We ran HSE06 on r²SCAN+rVV10 geometries on rock salt-type AlN:Sr,Sn (8.33% Sr, 8.33% Sn, relative to all cations) (stress-free, one quasi-random Al40Sr4Sn4N48 cell) (remark: not checked against measurements) and found that its highest filled level relative to the wurtzite phase's (aligned at the anions) is -0.09 eV and its lowest empty level relative to the wurtzite phase's (aligned at the anions) is 1.23 eV.
When Mg-Si codoped zincblende Al<sub>0.67</sub>Sc<sub>0.33</sub>N with 8.33% and 8.33% of the cations replaced, respectively (stress-free, one quasi-random Al24Sc16Si4Mg4N48 cell) is calculated with HSE06 on r²SCAN+rVV10 geometries (remark: not checked against measurements), the highest filled level relative to the wurtzite phase's (aligned at the anions) is 0.00 eV and the lowest empty level relative to the wurtzite phase's (aligned at the anions) is -0.47 eV.
We ran HSE06 on r²SCAN+rVV10 geometries on GaN in the flat-layer P6_3/mmc-type hexagonal structure (planarity imposed), with Zn on 8.33% and Sn on 8.33% of cation sites (stress-free, one quasi-random Ga40Zn4Sn4N48 cell) (remark: not checked against measurements) and found that its highest filled level relative to the wurtzite phase's (aligned at the anions) is 0.27 eV and its lowest empty level relative to the wurtzite phase's (aligned at the anions) is 0.11 eV.
When Zn<sub>0.67</sub>Mg<sub>0.33</sub>O in the sodium chloride structure with Li occupying 8.33% of the cation positions and 4.17% of the O positions left vacant to balance the charge (stress-free, one quasi-random Zn28Mg16Li4O46 cell) is calculated with HSE06 on r²SCAN+rVV10 geometries (remark: not checked against measurements), the highest filled level relative to the wurtzite phase's (aligned at the anions) is 0.45 eV and the lowest empty level relative to the wurtzite phase's (aligned at the anions) is -0.12 eV.
We ran HSE06 on r²SCAN+rVV10 geometries on layered hexagonal GaN (flatness imposed) with an As content of 4.17% on the anion sublattice (stress-free, Ga48N46As2 cell) (remark: not checked against measurements) and found that its highest filled level relative to the wurtzite phase's (aligned at the anions) is 0.24 eV and its lowest empty level relative to the wurtzite phase's (aligned at the anions) is -0.10 eV.
We ran HSE06 on r²SCAN+rVV10 geometries on rock salt-type AlN:Mg,Zr (12.5% Mg, 12.5% Zr, relative to all cations) (stress-free, one quasi-random Al36Mg6Zr6N48 cell) (remark: not checked against measurements) and found that its highest filled level relative to the wurtzite phase's (aligned at the anions) is 0.14 eV and its lowest empty level relative to the wurtzite phase's (aligned at the anions) is -0.27 eV.
We ran HSE06 on r²SCAN+rVV10 geometries on rock salt-type AlN:Mg,Hf (12.5% Mg, 12.5% Hf, relative to all cations) (stress-free, one quasi-random Al36Mg6Hf6N48 cell) (remark: not checked against measurements) and found that its highest filled level relative to the wurtzite phase's (aligned at the anions) is 0.15 eV and its lowest empty level relative to the wurtzite phase's (aligned at the anions) is -0.11 eV.
When rock salt Al0.67Sc0.33N with Zn on 8.33% of the cation sites and Hf on 8.33% of the cation sites (stress-free, one quasi-random Al24Sc16Hf4Zn4N48 cell) is calculated with HSE06 on r²SCAN+rVV10 geometries (remark: not checked against measurements), the highest filled level relative to the wurtzite phase's (aligned at the anions) is 1.01 eV and the lowest empty level relative to the wurtzite phase's (aligned at the anions) is -0.79 eV.
We ran HSE06 on r²SCAN+rVV10 geometries on AlN in the flat-layer P6_3/mmc-type hexagonal structure (planarity imposed), with Be on 8.33% and Ti on 8.33% of cation sites (stress-free, one quasi-random Al40Be4Ti4N48 cell) (remark: not checked against measurements) and found that its highest filled level relative to the wurtzite phase's (aligned at the anions) is 1.09 eV and its lowest empty level relative to the wurtzite phase's (aligned at the anions) is 0.21 eV.
We ran HSE06 on r²SCAN+rVV10 geometries on rock salt-type AlN:Mg,V (8.33% Mg, 4.17% V, relative to all cations) (stress-free, one quasi-random Al42Mg4V2N48 cell) (remark: not checked against measurements) and found that its highest filled level relative to the wurtzite phase's (aligned at the anions) is 0.69 eV and its lowest empty level relative to the wurtzite phase's (aligned at the anions) is -0.65 eV.
When zinc blende ZnO with Li on 8.33% of the cation sites and Al on 8.33% of the cation sites (stress-free, one quasi-random Zn40Li4Al4O48 cell) is calculated with HSE06 on r²SCAN+rVV10 geometries (remark: not checked against measurements), the highest filled level relative to the wurtzite phase's (aligned at the anions) is -0.15 eV and the lowest empty level relative to the wurtzite phase's (aligned at the anions) is -0.11 eV.
When layered hexagonal Al<sub>0.67</sub>Sc<sub>0.33</sub>N (flatness imposed) with an P content of 2.08% on the anion sublattice (stress-free, one quasi-random Al32Sc16PN47 cell) is calculated with HSE06 on r²SCAN+rVV10 geometries (remark: not checked against measurements), the highest filled level relative to the wurtzite phase's (aligned at the anions) is 1.08 eV and the lowest empty level relative to the wurtzite phase's (aligned at the anions) is -0.39 eV.